DFT results

Ti at the Σ3 (110) twist grain boundary in bcc Mo, substituting for Mo, 2.37 solute atoms per nm²
functional: r2SCAN
remark: the solute's site lies off the boundary plane
nearest-neighbor Ti-Mo distance (shortest): 2.73 Å
net Bader charge of the Ti solute atom: 1.21 e
solute-induced expansion normal to the boundary (relative to the clean boundary): 0.00 Å